Calculated properties

crystal	space group	system	theory	remark	net spin within the atom's Voronoi cell [electrons]
monoclinic HfO2	P21/c	La on Hf's site next to interstitial Cu, charge -1, spin 1/2, about C1 symmetry, nucleus: La with 7 O at 2.24 to 2.46 Å, part of the defect, 3.05 Å from the atom with the most spin	PBEsol on HSE06 geometries	this charge is never the stable one	0.001
4H-silicon carbide	P6₃mc, No. 186	vacancy–sulfur defect pair (V_C–S_C), 4H polytype, charge +1, spin 1/2, on the hexagonal site of C and the quasi-cubic site of C, about Cs symmetry, nucleus: Si with 3 C at 1.88 to 1.91 Å, with the most spin, mean of 2 alike	PBEsol on HSE06 geometries	-	0.199